First-principles data

Q: What does DFT (r2SCAN) give for an O vacancy with added 2 F near the interface of amorphous HfO2 on amorphous InGaZnO4 (0.8 Å into the amorphous InGaZnO4 from interface 1) (remark: one site in one model; a nearby site is lower; a lower state of another sort isn't counted; includes a wider rearrangement of the stack; a lower structure may be missing; not checked against measurements)?
A: The binding energy (positive if bound) relative to 2 separate atoms of interstitial F 5.0 Å into the amorphous InGaZnO4 (Fermi level at the VBM of amorphous InGaZnO4) is 1.87 eV, the binding energy (positive if bound) relative to 2 separate atoms of interstitial F 5.0 Å into the amorphous InGaZnO4 (Fermi level at mid-gap of amorphous InGaZnO4) is 1.87 eV and the binding energy (positive if bound) relative to 2 separate atoms of interstitial F 5.0 Å into the amorphous InGaZnO4 (Fermi level at the CBM of amorphous InGaZnO4) is 1.87 eV.